Sr2SnGe in P21/m, (001) slab, Sr termination above Ge
functional: r²SCAN
tensile surface stress averaged over directions: 0.6 N/m

carbon in Fd-3m, Be_C-Si_C associate
functional: HSE
binding energy (positive if they attract) (Be_C(0) + Si_C(0) → Be_C–Si_C(0)): 2.98 eV
binding energy (positive if they attract) (Be_C(-1) + Si_C(0) → Be_C–Si_C(-1)): 0.26 eV
binding energy (positive if they attract) (Be_C(-2) + Si_C(0) → Be_C–Si_C(-2)): -1.92 eV

Mg2InPN4 in Pmn21, Mg_In center
functional: r²SCAN with HSE06 band edges
remark: further charges may be stable
transition level above valence band (0/-1): 0.72 eV
transition level below conduction band (0/-1): 2.49 eV

stannite-type CFTSe
functional: r²SCAN
nearest neighbours (Cu–Se): 2.41 Å
nearest neighbours (Fe–Se): 2.44 Å
nearest neighbours (Sn–Se): 2.60 Å

wurtzite aluminum nitride, v_N center
functional: HSE
emission width at 300 K (hole capture at charge 0): 0.63 eV

rhombohedral bismuth selenide, F_Se center, on the 6c site with fractional coordinates (0, 0, 0.21)
functional: HSE
remark: further charges may be stable
transition level above valence band (+1/0): 0.79 eV
transition level below conduction band (+1/0): 0.00 eV

Y2Au2In in P4/mbm, (100) surface, ending in half a plane of In over Au
functional: r²SCAN
tensile surface stress averaged over directions: 1.8 N/m

La2(SeO3)3 in Pnma, Ca on La's site
functional: r²SCAN with HSE06 band edges
unpaired electrons (charge +1): 0.00
unpaired electrons (charge 0): 1
unpaired electrons (charge -1): 0.00

dicalcium aluminate in Fmmm, Li_Ca center, at the defect's most favorable μ limit
functional: r²SCAN with HSE06 band edges
remark: further charges may be stable
formation energy with Fermi level in mid gap: 0.14 eV

cubic Sc2O3 in Ia-3, Mg on Sc's site next to a vacancy of Sc
functional: HSE
remark: Mg_Sc–v_Sc(+1) can rearrange into a lower defect; the host may rearrange around Mg_Sc–v_Sc(+1); another spin is within 0.1 eV
net spin moment (charge +1): 1 μB

Cu3Au-type Ni3Pt, isolated Ag impurity
functional: r²SCAN
remark: it replaces Pt
heat of solution at saturation: 0.83 eV
change of volume: 1.8 Å³ per solute atom

magnesium silver antimonide in I-4c2, Sr_Ag center, Wyckoff 8e, fractional coordinates (0.28, 0.28, 0.25), defect formation energy minimized over allowed chemical potentials
functional: r²SCAN with HSE06 band edges
remark: further charges may be stable
formation energy with Fermi level in mid gap: 2.36 eV

zinc blende indium phosphide, N_P-v_P associate
functional: r²SCAN
metastable transition level above valence band (+3/+2): 0.15 eV
metastable transition level above valence band (+2/+1): -0.19 eV
metastable transition level above valence band (+1/0): 0.76 eV
metastable transition level above valence band (0/-1): 0.68 eV

monoclinic ZrO2 in P21/c, Cl on O's site next to interstitial O
functional: r²SCAN
remark: Cl_O–O_i(+3) has rearranged away from the named sites
metastable transition level above valence band (+3/+2): 0.75 eV

BaSi2O2N2 in Pbcn, Al on Si's site
functional: r²SCAN with HSE06 band edges
remark: further charges may be stable
emission width at 300 K (electron capture at charge 0): 0.76 eV

BiMnS2Cl in Pnma, (101) slab, Cl termination above S
functional: r²SCAN
surface energy: 0.25 J/m2

Zn8TeSe7 in F-43m, Se_Zn center, Wyckoff 16e, fractional coordinates (0.13, 0.13, 0.13), defect formation energy minimized over allowed chemical potentials
functional: r²SCAN with HSE06 band edges
formation energy with Fermi level in mid gap: 2.59 eV

copper(I) thiocyanate in P63mc, v_S center, equilibrated with the crystal's decomposition phases
functional: r²SCAN with HSE06 band edges
formation energy with Fermi level in mid gap: 0.80 eV

scheelite-type potassium pertechnetate, W_Tc center
functional: r²SCAN with HSE06 band edges
remark: further charges may be stable
transition level above valence band (0/-1): 2.69 eV
transition level below conduction band (0/-1): 2.08 eV

Heusler LuNi2Sn in Fm-3m, (100) slab, half a layer of Ni termination above LuSn
functional: r²SCAN
outer atoms move out from slab middle (Ni): -0.39 Å

α-alumina in R-3c, v_Al-H_i associate
functional: HSE
remark: the host may rearrange around v_Al–H_i(-4); v_Al–H_i(-4) may not be converged; shallow levels aren't counted
lowest stable charge: -4 e

CaF2 in Fm-3m, Na on Ca's site next to interstitial F
functional: HSE
remark: shallow levels aren't counted
highest stable charge: 1 e
lowest stable charge: -2 e

zirconium trisulfide in Cmcm, v_Zr^× center, in the zirconium-rich limit
functional: r²SCAN+rVV10
remark: ends as S on Zr's site beside a vacancy of S
change of net moment: 0.0 μB

Eu3Ag2 in P4/mbm, (110) surface, ending in half a plane of Eu over Eu
functional: r²SCAN
work function: 2.69 eV

MgGa2TeSe3 in P1, (001) slab, half a layer of Ga termination above 2 Se, from the bulk band edges
functional: r²SCAN+rVV10
electron affinity: 4.34 eV

InGaN2 in Pmc21, N_In center
functional: HSE
transition level above valence band (+2/0): 0.85 eV
transition level below conduction band (+2/0): 0.74 eV

EuPdCd in Pnma, (210) slab, Pd termination above Eu
functional: r²SCAN
outer atoms move out from slab middle (Pd): -0.29 Å

rock salt barium sulfide, sulfur vacancy migration, charge state +2
functional: CCSD(T) embedded in RPA+
remark: not checked against measurements
migration barrier (one hop, over the shortest distance, 4.54 Å): 1.64 eV

α-zinc metaphosphate, v_O center, Wyckoff position 8f (0.15, 0.49, 0.46)
functional: r²SCAN with HSE06 band edges
remark: further charges may be stable
unpaired electrons (charge +2): 0.00
unpaired electrons (charge 0): 0.00
unpaired electrons (charge -1): 1
unpaired electrons (charge -2): 0.00

Sr2YAlTe5 in Cmc21, v_Te center, under growth conditions most conducive to the defect, on the 4a site at (0, 0.5, 0.42)
functional: r²SCAN+rVV10 with HSE06 band edges
remark: further charges may be stable
formation energy with Fermi level in mid gap: 1.54 eV

alpha-quartz silica in P3221, F_O-Zr_Si associate
functional: HSE
metastable transition level above valence band (+1/0): 5.91 eV
metastable transition level below conduction band (+1/0): 1.87 eV
metastable transition level above valence band (0/-1): 4.60 eV
metastable transition level below conduction band (0/-1): 3.19 eV

BiCuW2O8 in P-1, H_i center
functional: HSE
transition level above valence band (+1/0): 1.53 eV
transition level below conduction band (+1/0): 0.82 eV
transition level above valence band (0/-1): 2.13 eV
transition level below conduction band (0/-1): 0.21 eV